DFT results

| formula | symmetry | method | volume per atom [Å³/atom] |
|---|---|---|---|
| Na<sub>2</sub>CuNiF<sub>6</sub> | P2<sub>1</sub>/c, No. 14 | r2SCAN+U | 11.4 |
| NiRh<sub>5</sub>Pt<sub>4</sub> | P4/mmm, No. 123 | r²SCAN | 14.1 |
| Cl6 Hg3 Te2 U1 | P2₁/c | r2SCAN+rVV10 | 30.5 |
| Mg<sub>6</sub>AuZn | I4/mmm, No. 139 | r²SCAN | 19.9 |
| SrNdIO<sub>6</sub> | P-31c, No. 163 | r²SCAN | 15.7 |
| La<sub>2</sub>Ru<sub>5</sub>Si<sub>4</sub> | Fmmm, No. 69 | r²SCAN | 17.6 |
| Cs<sub>4</sub>GeO<sub>4</sub> | P-1, No. 2 | r²SCAN | 24.8 |
| CaRhSn<sub>5</sub> | P4/mmm, No. 123 | r²SCAN | 24.3 |
| Rb<sub>2</sub>Li<sub>2</sub>CeO<sub>4</sub> | C2/m, No. 12 | r²SCAN | 15.3 |
| SrCa<sub>7</sub>Mn<sub>8</sub>O<sub>21</sub> | P1, No. 1 | r2SCAN+U | 11.8 |
| K<sub>2</sub>CmF<sub>6</sub> | Immm, No. 71 | r²SCAN | 16.7 |
| C<sub>10</sub>H<sub>20</sub>N<sub>2</sub>O<sub>2</sub> | P-1, No. 2 | r2SCAN+rVV10 | 8.1 |
| TlPaNpO<sub>6</sub> | Imma, No. 74 | r²SCAN | 19.6 |
| LiSr<sub>2</sub>CuAs<sub>2</sub> | P-6m2, No. 187 | r²SCAN | 22.9 |
| C<sub>28</sub>H<sub>28</sub>Cl<sub>6</sub>Fe<sub>2</sub>N<sub>4</sub>O<sub>2</sub>S<sub>2</sub> | P-1, No. 2 | r2SCAN+rVV10 | 11.0 |
| FeNi<sub>4</sub>Rh | Amm2, No. 38 | r²SCAN | 11.4 |